mBEEF predicts that CoPdAg$_{2}$In [P3m1] has a density of states N(E) averaged over approximately E$_{F}$ ± 0.2 eV of 0.474 states/eV per atom, a spin polarization near the Fermi level of -20.60 % and a maximum local spin moment of 2.042 μ_B.